β-silicon nitride (No. 176), Ir incorporated on the Si sublattice (Ir_Si), charge -1, spin 1, about Cs symmetry, nucleus: N with 2 Si at 1.66 to 1.67 Å and 1 Ir at 1.94 Å, 1.94 Å from the atom with the most spin | DFT-HSE06 (remark: the ground state is unsure) | principal ¹⁴N hyperfine value (smallest in size): 3.08 MHz | principal ¹⁴N hyperfine value (middle in size): 9.23 MHz | principal ¹⁴N hyperfine value (largest in size): 12.2 MHz | core-polarization part of the isotropic ¹⁴N hyperfine coupling: -4.39 MHz